{"compound": "clean Mo(110) surface", "system": "surface Mo atom (bonded to 10 Mo, and to N of the adsorbate; 0.1 Å above the adsorbate-free surface's top heavy atom) beside intact adsorbed SiH2(NMe2)2, surface coverage 0.89 nm⁻²", "method": "r2SCAN on r2SCAN+rVV10 geometries", "ground-state QTAIM charge of Mo [e]": 0.27, "Bader charge on core-ionised Mo, counting the hole's positive charge [e]": -0.19}